Q: What does r2SCAN give for ZnCu2GeS4 [Pmn21, no. 31] (at 12 GPa)?
A: The volume is 16.6 Å^3/atom.

Q: What does HSE06+D3(BJ) give for AsF4 [P1, no. 1]?
A: The calculated energy band gap is 6.47 eV.